We ran r2SCAN on C in an interstitial position complexed with Sb on a lattice site in silicon (charge +1, Cs symmetry, local vibrational mode: the 3rd highest of 3, mostly of atoms other than the defect's C) (remark: less sure, as it changed much in a smaller cell) and found that its fraction of the mode's kinetic energy on a Si atom 1.77 Å from the defect's C atom is 0.28, its fraction of the mode's kinetic energy on a Si atom 1.81 Å from the defect's C atom is 0.24 and its fraction of the mode's kinetic energy on a Si atom 1.73 Å from the defect's C atom is 0.11.